Calculated properties

- Hf₂SnS₃O₃, 2D sheet: MACE-MPA-0+D3(BJ) (machine-learned potential) mixing energy relative to isostructural Hf₂SnS₆ and Hf₂SnO₆ sheets 19.39 meV per atom
- Hf₂SnS₅O, 2D sheet: RPBE (remark: doubtful: it includes the strain energy of another functional's geometry) mixing energy relative to isostructural Hf₂SnS₆ and Hf₂SnO₆ sheets 40.49 meV per atom
- Hf₂SnSO₅, 2D sheet: PBE (remark: doubtful: it includes the strain energy of another functional's geometry) mixing energy relative to isostructural Hf₂SnS₆ and Hf₂SnO₆ sheets 42.45 meV per atom